| Crystal | Theory | Remark | Result |
|---|---|---|---|
| Cu (111)/Ca-ended CaSnO3 (010) | r2SCAN+rVV10 with HSE06 band edges | - | electron barrier 0.75 eV |
| Pt(111) on CaWO4(112) (scheelite structure) | r2SCAN+rVV10 | - | spacing 1.90 Å |
| Rh3Se8/ZnO (10-10) | r²SCAN | - | interface energy 1.14 J/m² |
| P-3m1 Er2O2Se(0001) on R-3m Sb2Te3(0001) | r2SCAN+rVV10 | - | work of separation 0.32 J/m²; shortest distance across 3.23 Å; interface dipole 0.05 eV |
| In2O3 (110) [Ia-3]/ZnTiO3 (10-14) [R-3] heterojunction | r2SCAN+rVV10 with HSE06 band edges | - | valence offset (film less substrate) 0.34 eV; conduction offset (film less substrate) -1.82 eV |
| F-43m InP(110) on Pnma LaScO3(001) | r2SCAN+rVV10 | - | work of separation 1.27 J/m²; shortest distance across 2.15 Å; interface dipole 1.28 eV |
| P63/mmc Ti2GaC(0001) on F-43m AlP(110) | r2SCAN+rVV10 | this method failed a lab check: work of separation | work of separation 3.18 J/m² |
| InP3/6H-SiC (000-1) | r2SCAN with HSE06 band edges | this method failed its lab check | electron barrier 0.77 eV; hole barrier 2.14 eV |
| junction between AlSb and InAs1−xSbx (x = 0.125), strained to InAs (110) | HSE06 + spin-orbit coupling | - | electron barrier from the first layer into the second -1.291 eV; hole barrier from the first layer into the second 0.080 eV; calculated first layer's gap 1.362 eV; calculated second layer's gap 0.151 eV |
| junction between InxAl1−xN (x = 0.125) and AlxGa1−xN (x = 0.25), strained to ZnO (0001) | HSE06 + spin-orbit coupling | this method failed a lab check: barrier for holes | hole barrier from the first layer into the second -0.303 eV |
| CaGe2 on InGaAs2(110) | r²SCAN | - | interface energy -0.10 J/m² |
| Sr5Si3 on SiGe(110) | r2SCAN with HSE06 band edges | - | electron barrier 0.77 eV; hole barrier 0.26 eV |
| amorphous ZrO2 with a largely disordered Cd3Pt overlayer | r²SCAN | a learned potential made the glass | work function of the parted electrode 3.962 eV; unrelaxed work of separation 1.059 J/m² |
| film of MoTe2 (001) [P21/m] on WS2 (0001) [P63/mmc] | r2SCAN+rVV10 with HSE06 band edges | this method failed a lab check: a barrier's change between two metals on one substrate | electron barrier 0.85 eV; hole barrier 0.66 eV |
| film of Pt2Te3 (0001) [R-3m] on K2Pt (111) [Fm-3m] | r2SCAN+rVV10 with HSE06 band edges | this method failed a lab check: a barrier's change between two metals on one substrate | electron barrier 1.60 eV; hole barrier 0.23 eV |
| Mo (110)/PbF2 (111) | r2SCAN+rVV10 with HSE06 band edges | - | electron barrier 2.11 eV |
| junction between AlxGa1−xSb (x = 0.8125) and GaSb, strained to GaSb (001) | HSE06 + spin-orbit coupling | - | electron barrier from the first layer into the second -0.421 eV; hole barrier from the first layer into the second -0.361 eV; calculated first layer's gap 1.371 eV; calculated second layer's gap 0.589 eV |
| junction between Ba0.5Sr0.5Hf0.25Sn0.75O3 and SrSnxTi1−xO3 (x = 0.75), strained to SrSn0.75Ti0.25O3 (001) | a dielectric-dependent hybrid + spin-orbit coupling | this method failed a lab check: barrier for electrons | electron barrier from the first layer into the second 0.168 eV |
| Ru(0001) on Ga2O3(010) (β-gallia structure) | r2SCAN+rVV10 | the interface didn't stay intact; this method failed a lab check: a work of adhesion's change between two substrates | work of separation 2.35 J/m²; work of adhesion (at most twice the metal's surface energy) 2.35 J/m²; contact angle 106 degrees |
| Ti3SiC2/O-terminated diamond (110) | r2SCAN with HSE06 band edges | this method failed its lab check | electron barrier 4.01 eV; hole barrier 1.29 eV |
| monolayer MoSe2 on Ni(111) | r2SCAN+rVV10 with HSE06 band edges | this method failed a lab check: a barrier's change between two contacts, against spectra | electron barrier 0.796 eV; hole barrier 1.009 eV |
| amorphous HfO2 with a Mn3Si overlayer | r²SCAN | a learned potential made the glass; this method failed a lab check: effective work function on HfO₂ | effective work function 3.975 eV |
| Ni2B on AlGaN2(0001) | r²SCAN | - | interface energy 2.02 J/m² |
| Nb (110)/MoB (112) | r2SCAN+rVV10 | - | spacing 1.83 Å |